Simulation summary

HCl on β-Si3N4(0001) with 6.0 H atoms bonded to surface Si and 6.0 NH groups per nm², molecularly adsorbed at 0.67 per nm²; r2SCAN+rVV10; Cl-H(ads)···N hydrogen bond length (shortest, H···N): 1.84 Å; maximum adsorption-induced Cl–H bond length change: 0.050 Å
baddeleyite (ZrO2), As(Zr) defect, charge -1, atom: As with 3 O at 1.82 to 1.86 Å, part of the defect; DFT (r2SCAN); ground-state q_Bader(As): 1.81 e
amorphous Al2O3 with 7.2 OH/nm², bis(cyclopentadienyl)dihydridomolybdenum adsorbed on a full inhibitor layer of acetic acid (bound by AcOH + OH* → C2H3O2* + H2O; 5.4 per nm²), 1.11 nm² supercell; optB88-vdW//r2SCAN+rVV10 (remark: not checked against measurements; one patch of a glass that a learned potential made; the reference layer relaxed to a lower form; the slab has a lower form); E_ads of the molecule (negative = bound): -0.79 eV
bare Pt(111), reaction MoCl5 → MoCl4* + Cl* at a full inhibitor layer of 3-hexyne (bound by hexyne → C6H9* + ½ H2; 3.0 per nm²), 1.67 nm² cell, gas at 10 Pa; transition-state theory on rev-vdW-DF2//r2SCAN+rVV10 (remark: not checked against measurements; a surface atom is drawn up, over an unknown barrier; an unconfirmed saddle; each molecule is taken to wait as the bound ion; the adsorbed precursor is ionized, so this holds only at about one per cell; with estimated vibrations); Arrhenius parameter Ea for the rate constant from the adsorbed state at 400 °C: 2.30 eV; log10(k/s⁻¹) from the adsorbed state at 400 °C: -5.3; log10 of the one-way (forward) rate per site in s⁻¹ at 400 °C, with no reverse reaction: -8.9
ordered inverse spinel SnZn2O4 (P4_122, no. 91), Na(i) defect; DD-RSH-CAM (remark: a lower state may be missing; this method missed its lab check); max. stable charge state q: 1 e; lower limit of the stable charge states: 0.00 e
H-phase AlTi2N; PBEsol + Boltzmann transport (remark: the same calculation in r2SCAN missed its lab check); λa at 295 K, electron mean free path from (ρλ)_a/ρph,a: 8.91 nm; c-axis electron mean free path at 295 K, ρλ/ρph: 6.39 nm; current-weighted average electronic mean free path in the a direction at 295 K: 9.64 nm; current-weighted average electronic mean free path in the c direction at 295 K: 7.36 nm
gaseous CF2Br, name: bromodifluoromethyl radical; ωB97X-D3(BJ); center-to-ligand C-F separation: 1.320 Å; internuclear separation R(C–Br): 1.892 Å; bond angle ∠(Br–C–F): 114 °; F-C-F bond angle: 110 °
monoclinic HfO2, Bi(Hf) defect, M_tot = 0 μ_B at q = +1, M_tot = 1 μ_B at q = 0; hybrid DFT (HSE06) (remark: one charge is never the lowest (negative U); the host also self-traps holes; such energies were too low in their lab check); vertical emission energy for radiative capture of a hole by the defect in charge state 0: 1.08 eV; vertical valence-band-to-defect transition energy, initial charge +1: 3.29 eV